r2SCAN gives the (110) surface of galena (PbS) in Fm-3m (10.6 Å film) (remark: doubtful: it includes the strain energy of another functional's geometry) a surface energy γ of 0.56 J m⁻².

BLYP predicts that the (110) chalcopyrite BeSnP₂ surface (slab thickness = 5.7 Å) has an E_vac − E_CBM of 4.82 eV.

PBE+D3(BJ) gives a nanosheet of GeBi₂I₂ in R3̄m (number of layers: 2) a mean nearest-neighbour distance of 3.059 Å, a thickness between the outermost atoms of 17.84 Å and a mean interlayer spacing ⟨d⟩ of 10.51 Å.

PBE+D3(BJ) predicts that a nanosheet of InGaSSe in R3m (1 ML) has a computed E_gap of 1.92 eV.

r2SCAN predicts that the (101̄0) CdMn₃Te₄ surface in P3̄m1 (slab thickness = 11.0 Å) (remark: not the ground state) has a total magnetic moment per atom of 1.81 μ_B/atom.

HSE06@PBE predicts that the (11-20) surface of In2AlAs3 in P3m1 (8.4 Å film) has an ionization potential (IP) of 5.43 eV.

PBEsol predicts that a selenium-for-chlorine substitution (SeCl) (next to 1 Fe and 4 Li) in Li₄CuFeCl₈ in C2/m (12.5% Se doping) has a maximum local spin moment of 2.868 μB.

MACE-MPA-0 (machine-learned potential) predicts that the (001) surface of FeTi2S4 in C2/m (10.1 Å film) has a surface energy γ of 1.28 J m⁻².

vdW-DF-cx gives a nanosheet of MnBi₂Te₄ in R3̄m (number of layers: 2) an E_vac − E_CBM of 4.05 eV.

PBE gives the (11-20) surface of Sn2GeSeTe2 in P3m1 (4.3 Å film) a computed E_gap of 0.92 eV.

optB88-vdW predicts that the (001) NbAl₁₂ surface in Im3̄ (slab thickness = 11.4 Å) has a computed E_gap of 0.00 eV.

RPBE gives the (100) ZrTiSi₂ surface in Pmn2₁ (slab thickness = 3.7 Å) (remark: doubtful: it includes the strain energy of another functional's geometry) a surface energy γ of 1.71 J m⁻².